| Crystal | Case | Functional | Remark | Result |
|---|---|---|---|---|
| one H2 molecule on free-standing graphene with a 16-atom hole (four rings, fused as in pyrene) whose 10 rim atoms are replaced by O | activated complex for permeation | r2SCAN+rVV10 | - | enlargement of the opening, measured as the mean in-plane movement of the guest's nearest neighbours away from it 0.00 Å; maximum atomic displacement in the sheet 0.00 Å; energy cost of deforming the sheet 0.00 eV; magnetic moment from the integrated net spin density 0.00 μB |
| one He atom on free-standing pristine monolayer 1T-PtSe2 | activated complex for permeation | r2SCAN+rVV10 | bonds of the sheet break open | enlargement of the opening, measured as the mean in-plane movement of the guest's nearest neighbours away from it 0.18 Å |